DFT results

r2SCAN meta-GGA gives a (211) slab of Cu2LuO4 [I4_1/a, No. 88] (O termination above LuO2 and, on the other side, Cu termination above O) a γ_avg of 1.39 J/m^2 and an average of the principal surface stresses (mean of both faces, tension positive) of 2.6 N/m.

HSE06 hybrid DFT gives the zinc vacancy neighboring a substitutional indium impurity at the zinc site in zinc-blende ZnSe [F-43m, No. 216] (remark: the host may rearrange around In_Zn–v_Zn(+1)) a binding energy E_b for (In_{Zn}-V_{Zn})^{1+} formed from In_{Zn}^{1+} + V_{Zn}^{0} (positive if bound) of 0.27 eV.

r2SCAN+rVV10 predicts that C8H6N3NaO2 [C2/c, No. 15] has a monolayer thickness t (top to bottom atomic plane) of 14.07 Å, a layer-to-layer distance in the crystal of 14.26 Å and a min. interlayer contact length of 2.28 Å.

r2SCAN with HSE06 band edges predicts that a hydrogen interstitial in CuSr2O2Br [R-3m, No. 166] (growth conditions giving the lowest defect formation energy) has a charge-state +1 formation energy (E_F at the VB maximum) of -0.14 eV, a charge-state 0 formation energy (E_F at the VB maximum) of 1.86 eV and a charge-state -1 formation energy (E_F at the VB maximum) of 4.62 eV.

r2SCAN+rVV10 gives GaSi2HS [R3m] a layer-to-layer distance in the crystal of 7.96 Å and a min. interlayer contact length of 3.15 Å.

r2SCAN with HSE06 band edges gives a hydrogen interstitial in minium (Pb3O4) an E(1-/1+) - E_VBM of 1.61 eV and an E_CBM - E(1-/1+) of 0.48 eV.

HSE06 hybrid DFT gives a substitutional magnesium impurity at the hafnium site neighboring a substitutional fluorine impurity at the oxygen site in baddeleyite-type HfO2 (remark: the host may rearrange around F_O–Mg_Hf(+1)) an E(1-/1+) - E_VBM of 1.07 eV and an E_CBM - E(1-/1+) of 4.62 eV.

r2SCAN meta-GGA gives the (101) surface of YPt2B2C [I4/mmm] (ending in half a plane of Y over Pt) a mean of the two principal surface stresses (tension positive) of 1.5 N/m.